With TASK on r²SCAN geometries, we obtain for hexagonal ZnO (P63mc) with Ge substituting for 2.78% of the Zn atoms (1.2×10²¹ cm⁻³) (periodic dopants in the neutral charge state, lattice vectors of the r2SCAN-relaxed undoped host, spin-orbit effects omitted) (remark: not checked against measurements) a Fermi level above the conduction band edge (undoped host with as many electrons in rigid bands) of 1.615 eV and a density of states at the Fermi level (undoped host with as many electrons in rigid bands) of 3e+21 per eV per cm³. With rev-vdW-DF2, we obtain for NH/NiAl(110) with mixed Al/Ni termination a net Bader charge on the adsorbate of -1.36 e, a work function change on adsorption (one adsorbate per 0.94 nm²) of -0.31 eV and a highest harmonic wavenumber of the adsorbate of 3400 cm-1. Calculations on H-atom loss on electron ionization of gaseous RuH2(CO) (products: RuH(CO)⁺ + H + 2 e⁻) with CCSD(T)//ωB97X-D3(BJ) (remark: not checked against measurements) yield a thermochemical threshold energy at 0 K of 11.02 eV. With harmonic transition-state theory on r²SCAN+rVV10//rev-vdW-DF2, we obtain for bond scission in CH2C* yielding CHC* + H* on Si-terminated TiSi(210) (axes chosen so that b < c < a) (remark: the same calculation in rev-vdW-DF2 missed its lab check on barriers) a log10 of the forward rate constant in s⁻¹ (200 °C) of 3.1, a log10 of the forward rate constant in s⁻¹ (300 °C) of 4.8, a log10 of the forward rate constant in s⁻¹ (400 °C) of 6.1 and a log10 of the backward rate constant in s⁻¹ (300 °C, per site at unit coverages) of 6.9.